## Cr<sub>9</sub>CoIr<sub>2</sub> (space group Immm, no. 71)
MACE-MPA-0 (machine-learned potential) results
transverse speed of sound in a polycrystal: 3.025 km/s
elastic Debye temperature: 435.4 K